a-InGaZnO<sub>4</sub>, Zn atom (bonded to 4 O; 3.61 Å from the defect) at an O vacancy holding one H (charge -1; as H on metal; the missing O was bonded to 2 Ga and 1 Zn; nearest metals Ga at 1.6 Å, Zn at 1.6 Å, Ga at 1.9 Å, Zn at 3.6 Å and Ga at 3.8 Å)
functional: r²SCAN
remark: not checked against measurements; a learned potential made the glass; metals trap two of the electrons, and in HSE06 such forms are almost never as stable as charge +1; includes a lasting rearrangement of the glass; without the cell's charged background, about 0.2 eV higher per unit of positive charge; with the core hole its sign may differ
initial-state Zn 1s binding energy relative to the average for zinc in the defect-free film: -0.11 eV
Zn 1s BE shift (initial state only, same atom, defective minus pristine): 0.03 eV

4H-silicon carbide, C<sub>Si</sub>–Cl<sub>C</sub> pair, 4H polytype, charge +3, Cs symmetry, local vibrational mode: the highest of 4
functional: HSE06 at r²SCAN's lattice
remark: may lie within the host's longitudinal optical band
harmonic vibrational wavenumber: 1037 1/cm

β-Ga2O3 [C2/m], interstitial O next to interstitial O, charge +1, spin 1/2, about C1 symmetry, nucleus: O with 3 Ga at 1.84 to 1.94 Å, 2.69 Å from the atom with the most spin
functional: DD-PBE0 on HSE06 geometries
remark: this charge is never the stable one
isotropic hyperfine parameter a for ¹⁷O: -2.79 MHz
A<sub>dip</sub>(¹⁷O) (A∥ = A<sub>iso</sub> + 2A_dip): -2.77 MHz
nuclear quadrupole coupling constant of ¹⁷O: 6.22 MHz
net spin within the atom's Voronoi cell: 0.013 electrons

dissociative electron attachment to gas-phase ZnH(OH) yielding Zn(OH)⁻ + H
functional: CCSD(T)//ωB97X-D3(BJ)
remark: not checked against measurements
thermodynamic energy threshold E<sub>thr</sub> at 0 K: 1.92 eV